Computed values

Within r2SCAN+rVV10, orthorhombic Bi₃LaY₂ in Immm is found to have a R(450 nm) of 41 %, a R(550 nm) of 40 %, a R(633 nm) of 40 % and a R(650 nm) of 40 %. Within r2SCAN+U, monoclinic BaCrF₅ in C2/c is found to have a hull distance of 95 meV per atom and a density of 3.86 g/cm^3. monoclinic RhSc₂Si₃ in Cm was studied in r2SCAN, where its rigidity modulus equals 55.0 GPa, its Young's modulus E equals 144 GPa, its Poisson's ratio equals 0.31, its density equals 4.77 g/cm^3, its bulk modulus −V(∂P/∂V) equals 124 GPa and its universal anisotropic index equals 0.49. Within r2SCAN, Na2PdSe2 in Cmc21 is found to have an E(VB) − E(VB−1) of 0.03 eV.